crystal	symmetry	case	theory	remark	result
rock-salt PbTe	Fm$\bar{3}$m, cubic	(0 0 1) face, 12.9-Å-thick slab	PBEsol	-	γ$_{surf}$ 0.22 J/m²
TaNO	C2/m	(001) surface, 12.8 Å film	PBE	doubtful: it includes the strain energy of another functional's geometry	γ$_{surf}$ 1.03 J/m²
Sb$_2$S$_3$	-	sheet	HSEsol	-	electron affinity (EA) 4.65 eV
AgTaO3	R-3c	(11-20) surface, 8.2 Å film	PBE0@PBE	-	IP 7.37 eV
InGaSe2	P-6m2	Pb substituting for In, 12.5% Pb	PBE+D3(BJ)	doubtful: the moment doesn't fit the electron count, so bands are partly filled on this k-mesh	net spin magnetisation per cell 0.666 μ_B; maximum spin magnetic moment on a single atom 0.070 μ_B
orthorhombic MgSiN$_2$	-	(0 1 0) face, 13.0-Å-thick slab	PBE	-	electron affinity (EA) 2.51 eV
Mg$_2$ZnO$_3$	I4/mmm, tetragonal	-	rigid-ion Morse (force field)	-	atomic volume 9.4 Å3/atom
BiSbSe$_3$	R3m, rhombohedral	sheet, 1L nanosheet	HSE06	doubtful	electron affinity (EA) 4.88 eV